Simulation summary

hydroxylated (-111)-oriented monoclinic HfO2 surface with 2.3 × 10¹⁴ terminal OH, 2.3 × 10¹⁴ bridging OH and 2.3 × 10¹⁴ H2O per cm², band of the wag of OH2 bonded to Hf (mixed with the rock of OH2 bonded to Hf; the higher in wavenumber of 2 such; 3 modes per cell), cell area 1.3 nm² by r2SCAN+rVV10 (remark: such values missed their lab check in r2SCAN+rVV10) -> harmonic frequency ω of the band's lowest-frequency mode 1073 cm^-1, harmonic wave number of the uppermost mode in the band 1078 cm^-1
amorphous indium zinc oxide with an atomic In:Zn ratio of 5:1, Zn atom (neighbours O at 1.93, 1.97, 2.00 and 2.13 Å; nearest metal Zn at 3.00 Å; 4.0 Å from the defect) at interstitial H (charge 0; as H on metal; nearest metals Zn at 1.7 Å, In at 2.1 Å, In at 3.0 Å, In at 3.1 Å and In at 3.2 Å) by LAK on r2SCAN geometries (remark: a learned potential made the glass; the structure isn't a minimum in HSE06; the isotropic part lacks core polarization; this form is never the stable one in HSE06) -> ⁶⁷Zn isotropic hf coupling -10.7 MHz, principal ⁶⁷Zn hyperfine coupling constant of smallest magnitude -4.6 MHz, intermediate-magnitude principal value of the ⁶⁷Zn hyperfine tensor -13.1 MHz, largest-magnitude principal value of the ⁶⁷Zn hyperfine tensor -14.4 MHz